Computed values

Compound  Symmetry  Case  Theory  Result
Nb₅Te₂  I4/mmm  -  HISS  computed band-gap energy 0.0 eV
MgCr₃VSe₈  R3m  lattice parameters set to MgCr₃VS₈ values  HSE  maximum site-projected spin moment 3.003 Bohr magnetons